Simulation summary

1. YTi2Pd9 [P4/mmm], v_Pd^{×}: r²SCAN vacancy-induced Δμ_tot 0.00 μ_B
2. Dy2MgTiO6 [P21/c], v_O^{×}: r²SCAN (remark: 4f moments left out) vacancy-induced Δμ_tot 0.00 μ_B
3. RuTeSe [P213], v_Se^{×}: r2SCAN+rVV10 vacancy-induced Δμ_tot 0.00 μ_B
4. InZr4N3 [P63/mmc], v_N^{×}: r²SCAN vacancy-induced Δμ_tot 0.00 μ_B
5. LuPa2O6 [Immm], v_O^{×}: r²SCAN vacancy-induced Δμ_tot -0.03 μ_B
6. HgCd5O6 [C2/m], v_O^{×}: r²SCAN vacancy-induced Δμ_tot 0.00 μ_B
7. RbLaO2 [R-3m], neutral O vacancy: r²SCAN vacancy-induced Δμ_tot 0.00 μ_B
8. MgHg2CdSe4 [I-42m], v_Cd^{×}: r2SCAN+rVV10 vacancy-induced Δμ_tot 0.00 μ_B
9. Ga8As7P [F-43m], v_Ga^{×}: r²SCAN vacancy-induced Δμ_tot 0.00 μ_B
10. BiScO4 [P2/c], v_Bi^{×}: r²SCAN vacancy-induced Δμ_tot 1 μ_B
11. AlSiTe3 [P-31m], neutral Te vacancy: r²SCAN vacancy-induced Δμ_tot 0.00 μ_B
12. In2BiP [I-42d], v_In^{×}: r²SCAN vacancy-induced Δμ_tot 0.00 μ_B
13. NiSiO3 [C2/c], v_O^{×}: r2SCAN+U vacancy-induced Δμ_tot 0.00 μ_B
14. YThN2 [P4/mmm], v_N^{×}: r²SCAN vacancy-induced Δμ_tot 0.00 μ_B
15. Sr2In3Al [P3m1], v_In^{×}: r²SCAN vacancy-induced Δμ_tot 0.00 μ_B
16. Y2O2(O2) [C2/m], v_Y^{×}: r²SCAN vacancy-induced Δμ_tot 3 μ_B
17. YScIr3Al [R3m], v_Y^{×}: r²SCAN vacancy-induced Δμ_tot 0.00 μ_B
18. CaHf4N5 [R-3m], v_N^{×}: r²SCAN vacancy-induced Δμ_tot 0.00 μ_B
19. BaPtGa [P213], neutral Ba vacancy: r²SCAN vacancy-induced Δμ_tot 0.00 μ_B
20. alpha-MnMoO4, v_O^{×}: r2SCAN+U vacancy-induced Δμ_tot 0.00 μ_B
21. Cd3Te2S [Imm2], v_Cd^{×}: r2SCAN+rVV10 vacancy-induced Δμ_tot 0.00 μ_B
22. Bi2Sn3Se6 [R-3m], v_Se^{×}: r2SCAN+rVV10 vacancy-induced Δμ_tot 0.00 μ_B
23. Ag2HgSiSeS3 [Cm], neutral Se vacancy: HSE vacancy-induced Δμ_tot 0.00 μ_B
24. Ga2AlN3 [Cmc21], neutral N vacancy: r²SCAN vacancy-induced Δμ_tot 1 μ_B
25. AgHgO2 [C2/m], v_O^{×}: r²SCAN vacancy-induced Δμ_tot 0.02 μ_B
26. triclinic Mn4Al11, v_Mn^{×}: r²SCAN vacancy-induced Δμ_tot -4.08 μ_B
27. FeZrF6 [P-1], v_Fe^{×}: r2SCAN+U vacancy-induced Δμ_tot 4.9 μ_B
28. double perovskite NiMnSc2O6, v_Mn^{×}: r2SCAN+U vacancy-induced Δμ_tot -7 μ_B
29. Fe3Ir5 [Cmmm], v_Fe^{×}: r²SCAN vacancy-induced Δμ_tot 3.11 μ_B
30. K2Ni2TeO6 [C2/m], v_O^{×}: r2SCAN+U vacancy-induced Δμ_tot 0.00 μ_B
31. Zr3AuN [Cmcm], v_N^{×}: r²SCAN vacancy-induced Δμ_tot 0.00 μ_B
32. Cu3TaTeS3 [R3m], v_Te^{×}: HSE vacancy-induced Δμ_tot 0.00 μ_B